First-principles data

Crystal; System; Functional; Remark; Result
free-standing (001) slab of polar orthorhombic (Pca21) Hf₀.₅Zr₀.₅O₂ with 6 cation layers; polar axis c, Hf and Zr in alternate planes, 1×2 cell, with 2 × (OH⁻ added on the positive face and H⁺ added on the negative face), doped with 1 N for O and 1 F for O per 53 Å² cell, dopants in the outermost cation layer at the polarization's negative face; LDA on r²SCAN+rVV10 geometries; the same calculation in r2SCAN+rVV10 missed its lab check; energy of segregation from the center of the slab (negative if exothermic) -1.650 eV per N
aqueous-phase Si–P bond scission in the cluster model Si(OH)₃–PH₂ of P-doped Si, etchant HF₂⁻; 3 further explicit waters, etchant at 1 mol/L, an alternative to the lowest path found, associative path; ωB97M-V/C-PCM//B3LYP-D4; this method missed its lab check; Gibbs energy of activation at 25 °C taken as the largest increase from the reactants or any preceding minimum 48.7 kJ mol⁻¹
a-Na₂Si₂O₅; one He atom, at one cell's bottleneck, in a ring of 3 Na, 2 Si and 5 O atoms, centred 1.96 Å from the nearest atom of the undisturbed glass, closest contact He to Na 2.12 Å, at the transition state; r²SCAN+rVV10; a learned potential made the glass; "QTAIM charge of He -0.02 e; maximum atomic displacement of the glass 0.21 Å; deformation energy of the glass 0.11 eV"
α-cristobalite SiO₂ (101) with silanol number α_OH = 4.9 nm⁻² (single silanols); "C atom (in C10H16, which has no bond to the surface; bonded to 3 H and C; one of 5 alike) of reacted Sr(C5Me5)2 (split into C10H15Sr (on O) and C10H16 (with H from the slab, with no bond to the surface)), coverage 0.61 per nm²"; r²SCAN on r²SCAN+rVV10 geometries; other products may be lower; "Bader charge on C in the ground state 0.05 e; final-state Bader charge of C, including the core-hole charge -1.10 e; Bader electrons gained by the adsorbate upon core-hole creation (overestimates the charge transfer) 0.05; range of initial-state C 1s core-level shifts among like atoms (max − min) 0.30 eV"